First-principles data

* ordered AlSb0.5As0.5 (space group Pmm2, No. 25), H_{i}: r2SCAN+rVV10, against HSE06's band edges defect's donor level, below the conduction-band bottom 1.07 eV, defect's acceptor level, above the valence-band top 0.11 eV, defect's deepest level, from the nearer band edge 0.11 eV, formation energy of interstitial H⁺ at the valence-band top 1.62 eV
* AgHg2BSe4 (space group I-4, No. 82), H_{i}: a hydrogen-like model (on r2SCAN's band mass) (remark: a hydrogen-like estimate) defect's donor level, below the conduction-band bottom 0.00 eV, defect's deepest level, from the nearer band edge 0.00 eV
* LiNiAlO4 (space group P4122), Co on Ni's site: r2SCAN, against HSE06's band edges defect's donor level, below the conduction-band bottom 2.39 eV, defect's acceptor level, above the valence-band top 2.34 eV, defect's deepest level, from the nearer band edge 0.94 eV, peak energy of the acceptor's emission 1.94 eV, defect's classical barrier to capture 2.34 eV
* Al2WO6 (space group P321, No. 150), F_{i}: r2SCAN, against HSE06's band edges defect's donor level, below the conduction-band bottom 1.64 eV, defect's acceptor level, above the valence-band top 2.39 eV, defect's deepest level, from the nearer band edge 1.64 eV
* Ca3Ga3Ge2TaO14 (space group P321, No. 150), H_{i}: r2SCAN, against HSE06's band edges defect's donor level, below the conduction-band bottom 1.20 eV, defect's acceptor level, above the valence-band top 4.26 eV, defect's deepest level, from the nearer band edge 1.20 eV, formation energy of interstitial H⁺ at the valence-band top, from H2 gas -2.70 eV
* MgCdBe2S4 (space group C2221, No. 20), P_{S}: r2SCAN, against HSE06's band edges defect's donor level, below the conduction-band bottom 2.69 eV, defect's deepest level, from the nearer band edge 1.62 eV, defect's acceptor level, above the valence-band top 1.62 eV, defect's classical barrier to capture 1.88 eV, peak energy of the acceptor's emission 1.91 eV
* BiSc3S6 (space group P21/m, No. 11), H_{i}: r2SCAN, against HSE06's band edges defect's donor level, below the conduction-band bottom 0.84 eV, defect's deepest level, from the nearer band edge 0.84 eV, defect's acceptor level, above the valence-band top 1.59 eV, formation energy of interstitial H⁺ at the valence-band top -0.06 eV
* Ge2P2Se6 (space group R-3, No. 148), H_{i}: r2SCAN+rVV10, against HSE06's band edges defect's donor level, below the conduction-band bottom 1.24 eV, defect's acceptor level, above the valence-band top 0.32 eV, defect's deepest level, from the nearer band edge 0.32 eV, formation energy of interstitial H⁺ at the valence-band top 1.01 eV
* hafnon (HfSiO4), N_{O}: r2SCAN, against HSE06's band edges defect's donor level, below the conduction-band bottom 5.90 eV, defect's acceptor level, above the valence-band top 2.61 eV, depth of N's deepest level 2.61 eV
* SnNb2O6 (space group C2/c), interstitial H: r2SCAN, against HSE06's band edges defect's donor level, below the conduction-band bottom 0.23 eV, defect's acceptor level, above the valence-band top 2.30 eV, defect's deepest level, from the nearer band edge 0.23 eV, formation energy of interstitial H⁺ at the valence-band top -0.51 eV
* monazite NdVO4, H_{i}: r2SCAN, against HSE06's band edges (remark: 4f levels left out) defect's donor level, below the conduction-band bottom 1.33 eV, defect's acceptor level, above the valence-band top 4.80 eV, defect's deepest level, from the nearer band edge 1.33 eV, formation energy of interstitial H⁺ at the valence-band top, from H2 gas -2.32 eV
* SnI2 (space group P-3m1, No. 164), H_{i}: r2SCAN+rVV10, against HSE06's band edges defect's donor level, below the conduction-band bottom 1.34 eV, defect's acceptor level, above the valence-band top 0.99 eV, defect's deepest level, from the nearer band edge 0.99 eV
* ZnBe4Te5 (space group R3m), interstitial H: r2SCAN, against HSE06's band edges defect's donor level, below the conduction-band bottom 1.89 eV, defect's acceptor level, above the valence-band top 0.56 eV, defect's deepest level, from the nearer band edge 0.56 eV, formation energy of interstitial H⁺ at the valence-band top, from H2 gas 1.64 eV
* InAl2Sb3 (space group P3m1, No. 156), H_{i}: r2SCAN+rVV10, against HSE06's band edges defect's donor level, below the conduction-band bottom 1.16 eV, defect's acceptor level, above the valence-band top 0.26 eV, defect's deepest level, from the nearer band edge 0.26 eV, formation energy of interstitial H⁺ at the valence-band top 1.56 eV
* CsRbTlAlS4 (space group C2), Be on Al's site: r2SCAN, against HSE06's band edges defect's donor level, below the conduction-band bottom 1.59 eV, defect's acceptor level, above the valence-band top 1.45 eV, defect's deepest level, from the nearer band edge 1.45 eV
* MgBeTe2 (space group I-42d, No. 122), Sb_{Te}: r2SCAN+rVV10, against HSE06's band edges defect's donor level, below the conduction-band bottom 2.53 eV, defect's acceptor level, above the valence-band top 0.97 eV, defect's deepest level, from the nearer band edge 0.97 eV, peak energy of the acceptor's emission 1.57 eV, defect's classical barrier to capture 1.99 eV
* Mg3Te2I2 (space group P-3m1), interstitial H: r2SCAN+rVV10, against HSE06's band edges defect's donor level, below the conduction-band bottom 1.08 eV, defect's deepest level, from the nearer band edge 1.08 eV, formation energy of interstitial H⁺ at the valence-band top 1.01 eV
* LaOF (space group Pnma), interstitial Na: r2SCAN, against HSE06's band edges defect's donor level, below the conduction-band bottom 0.79 eV, defect's deepest level, from the nearer band edge 0.79 eV
* WBSe3 (space group R3m, No. 160), H_{i}: r2SCAN+rVV10, against HSE06's band edges defect's donor level, below the conduction-band bottom 0.52 eV, defect's acceptor level, above the valence-band top 1.61 eV, defect's deepest level, from the nearer band edge 0.52 eV, formation energy of interstitial H⁺ at the valence-band top 0.87 eV
* CsGaTe2 (space group C2/c), interstitial H: r2SCAN, against HSE06's band edges defect's donor level, below the conduction-band bottom 1.08 eV, defect's acceptor level, above the valence-band top 1.15 eV, defect's deepest level, from the nearer band edge 1.08 eV, formation energy of interstitial H⁺ at the valence-band top 0.69 eV
* AgAu2TaTe4 (space group P-42m, No. 111), H_{i}: r2SCAN+rVV10, against HSE06's band edges defect's donor level, below the conduction-band bottom 1.36 eV, defect's acceptor level, above the valence-band top 0.28 eV, defect's deepest level, from the nearer band edge 0.28 eV, formation energy of interstitial H⁺ at the valence-band top 1.50 eV
* GaTeCl (space group Pnnm, No. 58), Sb_{Te}: r2SCAN+rVV10, against HSE06's band edges defect's donor level, below the conduction-band bottom 2.44 eV, dopant acceptor level above the valence-band top 0.99 eV, defect's deepest level, from the nearer band edge 0.99 eV
* SiBCP (space group P3m1, No. 156), H_{i}: r2SCAN, against HSE06's band edges defect's donor level, below the conduction-band bottom 1.07 eV, defect's acceptor level, above the valence-band top 0.42 eV, defect's deepest level, from the nearer band edge 0.42 eV, formation energy of interstitial H⁺ at the valence-band top 2.21 eV
* t-AlF3, Cl_{i}: r2SCAN, against HSE06's band edges defect's donor level, below the conduction-band bottom 6.37 eV, defect's deepest level, from the nearer band edge 4.96 eV, defect's acceptor level, above the valence-band top 4.96 eV
* Tm2YSiO5N (space group Cc, No. 9), Cu_{i}: r2SCAN, against HSE06's band edges (remark: 4f levels left out) defect's donor level, below the conduction-band bottom 1.63 eV, defect's deepest level, from the nearer band edge 1.63 eV, defect's acceptor level, above the valence-band top 3.95 eV
* ordered Mg0.5Hg0.5Te (space group I-42d, No. 122), H_{i}: r2SCAN+rVV10, against HSE06's band edges defect's donor level, below the conduction-band bottom 0.54 eV, defect's acceptor level, above the valence-band top 1.09 eV, defect's deepest level, from the nearer band edge 0.54 eV
* Sn3Ta2O8 (space group C2/c), N on O's site: r2SCAN+rVV10, against HSE06's band edges defect's donor level, below the conduction-band bottom 2.01 eV, defect's acceptor level, above the valence-band top 0.66 eV, depth of N's deepest level 0.66 eV
* CuScS2 (space group P3m1, No. 156), H_{i}: r2SCAN+rVV10, against HSE06's band edges defect's donor level, below the conduction-band bottom 0.75 eV, defect's acceptor level, above the valence-band top 1.11 eV, defect's deepest level, from the nearer band edge 0.75 eV
* WBSeS2 (space group R3m, No. 160), H_{i}: r2SCAN+rVV10, against HSE06's band edges defect's donor level, below the conduction-band bottom 0.45 eV, defect's acceptor level, above the valence-band top 1.13 eV, defect's deepest level, from the nearer band edge 0.45 eV, formation energy of interstitial H⁺ at the valence-band top 1.61 eV
* ZnGa2S4 (space group Pnma, No. 62), P_{S}: r2SCAN, against HSE06's band edges defect's donor level, below the conduction-band bottom 2.18 eV, dopant acceptor level above the valence-band top 2.02 eV, defect's deepest level, from the nearer band edge 0.80 eV
* scheelite-type BiAsO4, Cl_{i}: r2SCAN, against HSE06's band edges defect's donor level, below the conduction-band bottom 2.57 eV, defect's acceptor level, above the valence-band top 1.81 eV, defect's deepest level, from the nearer band edge 1.81 eV
* Ti3O3N2 (space group C2/m, No. 12), Al_{Ti}: r2SCAN, against HSE06's band edges defect's donor level, below the conduction-band bottom 1.48 eV, defect's acceptor level, above the valence-band top 1.43 eV, defect's deepest level, from the nearer band edge 1.43 eV